Simulation summary

1. Ti₂CSi (Pmmn, no. 59): DFT-PBE V/N 13.3 Å³/atom
2. In6As5N (P31m): MACE-MPA-0 (machine-learned potential) V/N 26.7 Å³/atom
3. KLiTa₂O₆ (Pmm2, no. 25): DFT-PBEsol lowest zone-center optical phonon frequency (negative if imaginary) 75.07 1/cm
4. InAl₅N₆ (Cm, no. 8): mBJ theoretical minimum direct band gap 3.613 eV
5. ordered W₀.₁₂₅Mo₀.₈₇₅ (P2/m, no. 10), (100) biaxial strain, ε = +1.2%: DFT (LDA) (remark: doubtful) strain-induced change in total energy 5.542 meV per atom
6. HfSnSi2O8 (I-4m2): WC electron effective mass m* 0.41 m0
7. Lu₂Ru₃Fe₃Si₄ (P2/m, no. 10): r²SCAN+rVV10 (remark: doubtful: it includes the strain energy of another functional's geometry) formation enthalpy -0.56 eV per atom
8. MgTe (Fm-3m): HSE06@PBE theoretical minimum direct band gap 3.179 eV; vs expt.: MgTe (zincblende, F-43m): band gap 3.4 eV (direct, low temperature)
9. Cd₂AsPTe₆ (Cm, no. 8), uniaxial strain ∥ [010]: -0.75%: rev-vdW-DF2 V/N 32.7 Å³/atom
10. W3Mo3Co7 (R3m): DFT-PBEsol net magnetic moment μ 0.09 Bohr magnetons per atom
11. Ba₂TaZrO₆ (P4/mmm, no. 123), 2.5 GPa: DFT-PBEsol cell parameter a 4.106 Å, lattice parameter c 8.241 Å, mass density 7.682 g/cm3, average nearest-neighbor distance 2.210 Å, shortest O–X distance (X in the first shell) 2.009 Å, distance from O to its farthest first-shell neighbor 2.111 Å
12. ordered GaAs₀.₈₇₅P₀.₁₂₅ (P3m1, no. 156), (0001) biaxial strain, ε = -0.8%: PET-MAD-S 1.6+D3(BJ) (machine-learned potential) strain-induced change in total energy 1.401 meV per atom, average in-plane stress (σ_xx + σ_yy)/2 (tensile > 0) -1.322 GPa
13. BiSbS3, sheet: LAK (remark: doubtful) VBM depth below vacuum 6.36 eV
14. NaCl-type TlI: DFT-PBE cell parameter a 7.126 Å, mass density 6.081 g/cm3, average nearest-neighbor distance 3.563 Å, shortest Tl–X distance (X in the first shell) 3.563 Å, distance from Tl to its farthest first-shell neighbor 3.563 Å; vs expt.: TlI (Cmcm): density 7.1 g/cm³ (298 K)
15. Ti (Fm-3m): EAM (force field) B_0 98 GPa; vs expt.: Ti (P63/mmc): bulk modulus 107.3 GPa (300 K)
16. CdMnSe₂ (P-3m1, no. 164): DFT-PBEsol (remark: not the ground state) formation enthalpy -0.32 eV per atom
17. CaNiSi2O6 (C2/c): hybrid DFT (HSE06) theoretical energy gap 5.71 eV
18. CdZnSe2 (P-4m2): DFT-PBE formation enthalpy -0.66 eV per atom
19. FeCoNi₂ (Pmmm, no. 47): MEAM (force field) (remark: not the ground state) B_0 195 GPa
20. Ta₆Co₆Ni (R-3m, no. 166): DFT-PBE max. atomic spin moment m_s 0.000 μ_B
21. ordered Ga₀.₇₅Al₀.₂₅P (Amm2, no. 38), (001) biaxial strain, ε = -2%: PBEsol+D3 reciprocal of the direction-averaged inverse hole effective mass 0.228 m0
22. KO₄Cl (I4₁/a, no. 88): DFT-PBE electron effective mass m* 0.61 m0
23. RhCo₂Al₃ (P-3m1, no. 164): DFT-PBE mass density 6.789 g/cm3, average nearest-neighbor distance 2.481 Å, cell parameter a 4.107 Å, lattice parameter c 5.052 Å, average nearest-neighbor distance at the 8-coordinate Co site 2.512 Å
24. Sn2BiNbO6, sheet, +3.2% biaxial strain in its plane: BLYP theoretical energy gap 2.64 eV